DFT results

Task: estimate the r2SCAN result for F_N–O_N in gallium nitride (charge +1, atom: F with 3 Ga at 1.91 to 2.43 Å, part of the defect).
Answer: QTAIM atomic charge of F in the ground state -0.84 e

Task: estimate the optB88-vdW//rev-vdW-DF2 result for the elementary step BHCl₂* + * → BCl₂* + H* on Mo(111) (remark: not checked against measurements).
Answer: reaction energy with each species adsorbed separately 0.42 eV

Q: What does PBEsol + Landauer transport give for the θ-CuAl₂ (101)[010] symmetric tilt grain boundary with Cl replacing Al (4.34 solute atoms per nm²) (remark: the same calculation in r2SCAN missed its lab check on pure metals' clean boundaries; a lower structure of the clean boundary exists; may not be converged)?
A: The Δγ_GB (specific resistance change from the clean GB) is 0.323 fΩ m², the area-normalized resistance is 0.961 fΩ m², the average probability of electron reflection is 49.3 % and the G/A (Landauer) is 0.5130 ×10¹⁵ S/m².

Q: What does scalar-relativistic MP2 give for an isolated pair of neutral Ca and Xe atoms (lowest electronic state found, relative to the separate atoms) (remark: not checked against measurements)?
A: The pair potential V(r) at r = 1.2 Å is 97.64 eV, the pair potential V(r) at r = 1.3 Å is 70.18 eV, the pair potential V(r) at r = 1.4 Å is 51.64 eV, the pair potential V(r) at r = 1.5 Å is 37.46 eV, the pair potential V(r) at r = 1.6 Å is 27.28 eV and the pair potential V(r) at r = 1.8 Å is 14.67 eV.

Q: What does r2SCAN give for Ir_Si-V_Si pair in iridium monosilicide [Pnma, orthorhombic] (remark: not checked against measurements; the perfect crystal would probably distort at 0 K; a lower path may exist; the crystal distorts easily, so it may depend on the cell)?
A: The migration volume along c is 5.2 Å^3, the effective attempt frequency from the Vineyard formula, c direction is 2.9 THz and the magnitude of the imaginary frequency at the saddle point along c is 2.7 THz.

Q: What does r2SCAN give for an In atom (bonded to 6 O; 2.61 Å from the defect) at an O vacancy holding two H (charge +2; as one H on metal and a hydroxyl; the missing O was bonded to 2 Ga and 1 Zn; nearest metals Ga at 2.0 Å, Zn at 2.1 Å, Ga at 2.5 Å, Ga at 3.1 Å and In at 3.4 Å) in amorphous InGaZnO₄ (a-InGaZnO₄) (remark: not checked against measurements; a learned potential made the glass; without the cell's charged background, about 0.2 eV higher per unit of positive charge; with the core hole its sign may differ)?
A: The initial-state chemical shift of the In 1s binding energy from its mean in the defect-free film is 0.30 eV and the defect-induced initial-state shift in the In 1s binding energy of the same atom is 0.08 eV.

Task: estimate the r2SCAN-D4//ωB97X-D3(BJ) result for the reaction SnCl(OH)₂(g) + e⁻ → SnCl(OH)⁺(g) + OH(g) + 2e⁻ (remark: not checked against measurements).
Answer: thermochemical reaction threshold ΔE(0 K) 11.48 eV

Q: What does ωB97M(2) with measured sublimation enthalpies give for the balanced reaction RuCl₄(g) + 2 CH₃OH(g) ⟶ Ru(s) + 4 HCl(g) + 2 HCHO(g) (remark: the same calculation in ωB97M-V missed its lab check)?
A: The Δ_rH(298 K) is -0.66 eV.

Task: estimate the transition-state theory on RPBE//r2SCAN+rVV10 result for the reaction H* + H* → H2(g) (recombinative desorption) at an adatom and the nearest rest atom (Si-H and Ge-H) on otherwise clean Si(111)2×2 with adatoms (1.54 nm² cell) (remark: r2SCAN+rVV10 missed its lab check on barriers).
Answer: log10 k (k in s⁻¹) at 400 °C -0.3, log10 k (k in s⁻¹) at 600 °C 2.9, log10 k (k in s⁻¹) at 800 °C 4.9 and log10 k (k in s⁻¹) at 1000 °C 6.3

Q: What does r2SCAN+rVV10 give for one HCl molecule in hydrogenated amorphous silicon carbonitride (SiCN:H) with 39% H (modelled as Si36N22C28H54) (at one cell's bottleneck, centred 0.97 Å from the nearest atom of the undisturbed glass, closest contact H to H 1.86 Å, at the transition state) (remark: the glass is a bond-switching model; for the intact gas, which may also react with the glass; the gas reacts beyond the saddle; one of the path's saddles is unconfirmed, so the barrier may be too low; the top is approximate, as no saddle converged)?
A: The highest harmonic normal-mode frequency of the gas species with the glass network fixed is 2880 1/cm, the 2nd highest harmonic frequency from the guest-only partial Hessian is 370 1/cm, the harmonic wavenumber ν̃ of the 3rd highest guest mode in a rigid glass matrix is 280 1/cm, the 4th largest harmonic wavenumber of the guest species with the host immobilized is 170 1/cm and the 5th largest harmonic wavenumber of the guest species with the host immobilized is 120 1/cm.

Task: estimate the B2GP-PLYP-D3(BJ)//ωB97X-D3(BJ) result for neutral loss of CF₃ on electron ionization of gas-phase Si(CF₃)₄ (giving rearranged Si(CF₃)₃⁺ + 2e⁻) (remark: not checked against measurements).
Answer: thermochemical reaction threshold ΔE(0 K) 9.76 eV

Q: What does RPBE//r2SCAN+rVV10 give for the etch step (*N)SiF3 + COF2(g) → *N(COF) + SiF4(g) (COF2 breaking the last Si-N back bond; once the site has reacted with 2 HF) on F/NH-terminated a-Si₃N₄ (4.3 F/nm², 4.3 NH/nm²) (at the Si that starts bonded to F at 1.57, F at 1.58, F at 1.58 and N at 1.67 Å, whose 1.67 Å bond breaks, 1.16 nm² cell) (remark: not checked against measurements; one patch of a glass that a learned potential made; one site of one small amorphous model; the surface is metastable, as it has a lower form)?
A: The energy change on adsorption of the intact reactant (negative if bound) is 0.00 eV and the ΔE_r for the most favorable site identified (isolated reactants → isolated products) is -1.08 eV.